DFT results

WPd6Ga (space group P4/mmm, tetragonal) by r²SCAN => reflectance (450 nm) 64 %, reflectance (550 nm) 67 %, reflectance (633 nm) 60 %, reflectance (650 nm) 60 %